At the RPBE-D3//r2SCAN+rVV10 level, SiH2(NEt2)2 adsorbed on bare Si(100), with buckled dimers (p(2×2)) (associative (non-dissociative) adsorption at 0.42 nm⁻²) (remark: the same calculation in r2SCAN+rVV10 missed its lab check; partly dissociated, with a bond stretched by over 18%; at best metastable, as a reacted form is lower in r2SCAN+rVV10) shows an adsorption energy (negative if bound) of -2.05 eV. At the DFT-HSE06 level, phosphorus incorporated on the oxygen sublattice (P_O) in α-quartz silica (charge +1, spin 1, about C1 symmetry, nucleus: Si with 3 O at 1.59 Å and 1 P at 2.23 Å, 2.23 Å from the atom with the most spin) (remark: the ground state is unsure; the isotropic part lacks core polarization) shows an isotropic ²⁹Si hyperfine coupling a of -11.2 MHz and an axial ²⁹Si hyperfine coupling b (A∥ = a + 2b) of -2.22 MHz. At the ωB97M-V//ωB97X-D3(BJ) level, the gas-phase dissociation MoOCl(NEtMe)⁺ → MoOCl + NEtMe⁺ (rearranged) (remark: not checked against measurements) shows a dissociation energy at 0 K of 1.09 eV. According to DFT-r2SCAN, an O atom (bonded to 1 In and 2 Zn; 2.97 Å from the defect) at an O vacancy holding one H (charge +1; as H on metal; the missing O was bonded to 1 Ga and 3 Zn; nearest metals Ga at 1.7 Å, Zn at 2.0 Å, Zn at 2.3 Å, Zn at 2.6 Å and Ga at 3.8 Å) in low-density amorphous InGaZnO4 (4.75 g/cm³) (remark: not checked against measurements; a learned potential made the glass; without the cell's charged background, about 0.2 eV higher per unit of positive charge; with the core hole its sign may differ) has an initial-state O 1s binding-energy shift (relative to its element's mean in the defect-free film) of -0.17 eV and an initial-state O 1s binding-energy shift (relative to the same atom without the defect) of 0.27 eV.